| Crystal | System | Theory | Remark | net per-cycle Ir growth at 200 °C [atoms/nm²] | net per-cycle Ir growth at 300 °C [atoms/nm²] | net per-cycle Ir growth at 400 °C [atoms/nm²] |
|---|---|---|---|---|---|---|
| thermal ALD of Ir on Ir(111) from Ir(hfac)(CO)2, then O2, then H2 | doses: 10 Pa for 2 s then 100 Pa for 10 s then 100 Pa for 10 s, with 5 s purges, hfac: hexafluoroacetylacetonate | a mean-field microkinetic model on r2SCAN+rVV10//rev-vdW-DF2 (worse than guessing on published processes) | this model missed its lab check; the model has no sink for the precursor's carbon, so any that stays limits growth; self-limited growth | 0.64 | 3.0 | 2.7 |